Simulation summary

At the optB88-vdW//rev-vdW-DF2 level, SiH₃SiH₂ on nickel-terminated δ-Ni₂Si(100) (axes b < a < c) with a pre-existing CO coverage of 5.7 per nm² (1.05 nm² cell) (remark: the same calculation in rev-vdW-DF2 missed its lab check on clean surfaces; the layer rearranges into a higher form than its reference, and a lower one may exist; a bond is so stretched that an adsorbate may be little more than its pieces) shows a change in adsorption energy from the clean surface (positive if weaker) of 1.06 eV.

At the r2SCAN+rVV10//rev-vdW-DF2 level, HCOO adsorbed on Ru(10-15) precovered with 2.4 Me-amd per nm² (1.69 nm² cell, Me-amd: N,N'-dimethylacetamidinate) (remark: the same calculation in rev-vdW-DF2 missed its lab check on clean surfaces; the clean surface's cell may differ in width) shows a change in adsorption energy from the clean surface (positive if weaker) of 0.56 eV.

According to r2SCAN+rVV10//rev-vdW-DF2, SiH3Cl adsorbed on Si-terminated Mo3Si(110) precovered with 17.7 Mo per nm² (1.35 nm² cell) (remark: the same calculation in rev-vdW-DF2 missed its lab check on clean surfaces; an adsorbed state may be short-lived; it may split as it lands; it binds differently on the clean surface) has a change in adsorption energy from the clean surface (positive if weaker) of 0.73 eV.

According to RPBE//rev-vdW-DF2, HI adsorbed on Rh(111) precovered with 2.5 Me-amd per nm² (1.57 nm² cell, Me-amd: N,N'-dimethylacetamidinate) (remark: the same calculation in rev-vdW-DF2 missed its lab check on clean surfaces; an adsorbed state may be short-lived; the clean surface's cell may differ in width) has a change in adsorption energy from the clean surface (positive if weaker) of 0.41 eV.

At the optB88-vdW//rev-vdW-DF2 level, adsorbed SiH₃Cl on a CoSi(100) surface terminated by cobalt and silicon and already carrying 2.6 acetylacetonate ligands per square nanometer (1.56 nm² cell, acac: acetylacetonate) (remark: the same calculation in rev-vdW-DF2 missed its lab check on clean surfaces; it may split as it lands; the clean surface's cell may differ in width) shows a change in adsorption energy from the clean surface (positive if weaker) of 0.93 eV.

At the rev-vdW-DF2 level, Ir(MeCp)(cod) adsorbed on Ir(111) precovered with 3.7 NH per nm² (1.61 nm² cell, cod: 1,5-cyclooctadiene) (remark: this method missed its lab check on clean surfaces; the layer has a lower arrangement that the search missed; the search may have missed a lower arrangement of the layer; it binds differently on the clean surface) shows a change in adsorption energy from the clean surface (positive if weaker) of 0.23 eV.

According to rev-vdW-DF2, adsorbed Al(CH₃)₃ on Al-terminated Al₃Ta(110) carrying 8.6 pre-adsorbed Cl per nm² (1.4 nm² cell) (remark: this method missed its lab check on clean surfaces; the surface itself rearranges; the layer rearranges into a lower form than its reference; an adsorbed state may be short-lived; the layer has a lower arrangement that the search missed; may include a further rebuilding of the surface; it binds differently on the clean surface) has a change in adsorption energy from the clean surface (positive if weaker) of 0.64 eV.

According to optB88-vdW//rev-vdW-DF2, Al(CH3CH(CH2)CH3)3 adsorbed on Al-terminated RuAl(100) precovered with 2.5 (Cp) per nm² (1.61 nm² cell) (remark: the same calculation in rev-vdW-DF2 missed its lab check on clean surfaces; it binds differently on the clean surface) has a change in adsorption energy from the clean surface (positive if weaker) of 0.55 eV.